According to r²SCAN+rVV10, the etch step *CoF + *F → CoF2(g) (the Co is an adatom, and takes F from the terrace) on F-covered Co(0001) (1.2 F atoms per nm² on the terrace) (A = 0.84 nm² per surface cell) has a Co-F separation at the saddle point (bond formed in the reaction) of 2.30 Å, a Co-F distance at the transition state, a bond that the reaction breaks, shorter of two of 2.10 Å, a r‡(Co-F), longer of two cleaved bonds of 3.29 Å and a lower-bound estimate of the imaginary harmonic frequency at the transition state of 77 cm⁻¹.